Crystal  System  Method  Remark  Core-level Mo 3d5/2 binding energy (from the Fermi level, calibrated to one measured line) [eV]  Core-level Mo 3d5/2 binding-energy shift (relative to the substrate's own line) [eV]
adsorbate-free Mo (110) facet  surface Mo atom (bonded to H and 10 Mo, and to 2 C of the adsorbate; 0.1 Å above the adsorbate-free surface's top heavy atom) beside reacted EtI (split into C2H5 (on Mo) and I (on Mo)), coverage 0.89 per nm²  RPBE ΔSCF on r²SCAN+rVV10 geometries  its lab check passed, but had no case like this; other products may be lower  227.85  -0.05